Simulation summary

| formula | system | method | remark | base-10 logarithm of the per-site net rate in s⁻¹ at 150 °C, assuming no competing reactions | base-10 logarithm of the per-site net rate in s⁻¹ at 250 °C, assuming no competing reactions | base-10 logarithm of the per-site net rate in s⁻¹ at 350 °C, assuming no competing reactions |
|---|---|---|---|---|---|---|
| pristine W(110) | reaction Ru(tmm)(CO)3 → C7H5O3Ru* + H* (by C-H scission; Ru(tmm)(CO)3 = tricarbonyl(trimethylenemethane)ruthenium) at a full inhibitor layer of trimethoxy(propyl)silane (bound by Si(nPr)(OMe)3 → SiC5H13O2* + CH2O* + ½ H2; 2.0 per nm²), 1.48 nm² cell, gas at 10 Pa | transition-state theory on rev-vdW-DF2//r²SCAN+rVV10 | not checked against measurements; an unconfirmed saddle; assumes that the H is carried off; the inhibitors move aside, over an unknown barrier; with estimated vibrations | -17.2 | -14.6 | -12.8 |